First-principles data

| crystal | symmetry | case | theory | remark | result |
|---|---|---|---|---|---|
| AuAg6Zn2 | C2/m | (110) surface, 11.4 Å film | HSE | - | electronic DOS in a window of about ±0.2 eV centered on the Fermi energy 0.194 states/eV per atom |
| In2BiTe | Cmcm | (001) surface plane, 12.4 Å film | GGA-PBEsol | doubtful | electronic DOS in a window of about ±0.2 eV centered on the Fermi energy 0.304 states/eV per atom |
| CaNiGe | P4/nmm | (100) surface, 6.2 Å film | SCAN+rVV10 | - | electronic DOS in a window of about ±0.2 eV centered on the Fermi energy 0.571 states/eV per atom |
| MgSc3Fe2 | P4/mmm | (101) surface plane, 11.9 Å film | HSE | - | electronic DOS in a window of about ±0.2 eV centered on the Fermi energy 0.429 states/eV per atom; spin polarization near EF 10.75 %; maximum spin magnetic moment on a single atom 3.145 μB |
| CrAl12 | Im-3 | (001) surface plane, 7.5 Å film | LDA+SOC | - | electronic DOS in a window of about ±0.2 eV centered on the Fermi energy 0.473 states/eV per atom; maximum spin magnetic moment on a single atom 0.705 μB; largest single-atom μ_orb (magnitude) 0.011 μB |
| RhPdBi4 | P4/mmm | (101) surface plane, 3.9 Å film | r²SCAN | doubtful: the k-mesh, or the interpolation on it, may be too coarse | electronic DOS in a window of about ±0.2 eV centered on the Fermi energy 0.523 states/eV per atom |
| RhGaO4 | I4_1md | (100) surface plane, 9.5 Å film | GGA-PBEsol | - | electronic DOS in a window of about ±0.2 eV centered on the Fermi energy 0.850 states/eV per atom |
| Ti2Ta2Zn | Fmmm | - | r²SCAN+SOC | - | electronic DOS in a window of about ±0.2 eV centered on the Fermi energy 1.200 states/eV per atom |
| Ge3Si6C | R3m | - | optPBE-vdW | - | electronic DOS in a window of about ±0.2 eV centered on the Fermi energy 0.069 states/eV per atom |
| TaRu5Si4 | P4/mmm | - | HLE17 | doubtful | electronic DOS in a window of about ±0.2 eV centered on the Fermi energy 0.365 states/eV per atom |
| Hf5TaFe4 | P4/mmm | (110) surface plane, 4.4 Å film | GGA-PBEsol | - | electronic DOS in a window of about ±0.2 eV centered on the Fermi energy 1.258 states/eV per atom |
| ErAgSi | P-62m | - | r²SCAN | - | electronic DOS in a window of about ±0.2 eV centered on the Fermi energy 1.312 states/eV per atom; spin polarization near EF -89.18 %; maximum spin magnetic moment on a single atom 2.968 μB |
| ordered In0.5Ga0.5As | R-3m | - | GGA-PBEsol | - | electronic DOS in a window of about ±0.2 eV centered on the Fermi energy 0.539 states/eV per atom; Fermi velocity averaged over the Fermi surface 7.821 10⁵ m/s |
| Ti3Se2 | I4/mmm | - | HSE06+D3(BJ) | - | electronic DOS in a window of about ±0.2 eV centered on the Fermi energy 0.295 states/eV per atom |
| Pt7ZnSi2 | I4/mmm | (100) surface plane, 3.9 Å film | GGA-PBEsol | - | electronic DOS in a window of about ±0.2 eV centered on the Fermi energy 0.433 states/eV per atom |
| Y3Pd2Zn | P-3m1 | (10-10) surface plane, 8.5 Å film | r²SCAN+rVV10 | - | electronic DOS in a window of about ±0.2 eV centered on the Fermi energy 0.642 states/eV per atom |
| AgInBi | Immm | - | r²SCAN+D4 | - | electronic DOS in a window of about ±0.2 eV centered on the Fermi energy 0.399 states/eV per atom |
| Hf2TaSSe5 | Cm | - | HSE06+D3(BJ) | - | electronic DOS in a window of about ±0.2 eV centered on the Fermi energy 0.252 states/eV per atom |
| Hf6PtTe2 | P-62m | (10-10) surface, 13.2 Å film | r²SCAN | - | electronic DOS in a window of about ±0.2 eV centered on the Fermi energy 0.806 states/eV per atom |
| PtV2Te6 | C2/m | 2D form, 1 layer | GGA-PBEsol | - | electronic DOS in a window of about ±0.2 eV centered on the Fermi energy 0.583 states/eV per atom; spin polarization near EF 47.50 %; maximum spin magnetic moment on a single atom 1.800 μB |
| ordered LaP0.8Sb0.2 | C2/m | (100) surface plane, 12.4 Å film | GGA-PBEsol | - | electronic DOS in a window of about ±0.2 eV centered on the Fermi energy 0.273 states/eV per atom |
| Sc3MoN4 | P2/c | (110) surface plane, 7.9 Å film | GGA-PBEsol | - | electronic DOS in a window of about ±0.2 eV centered on the Fermi energy 0.266 states/eV per atom |
| SrLaTeSe | R3m | (11-20) surface, 11.0 Å film | r²SCAN | - | electronic DOS in a window of about ±0.2 eV centered on the Fermi energy 0.511 states/eV per atom |
| Ti5NiGa4 | P4/mmm | (110) surface, 5.9 Å film | GGA-PBEsol | doubtful | electronic DOS in a window of about ±0.2 eV centered on the Fermi energy 1.113 states/eV per atom |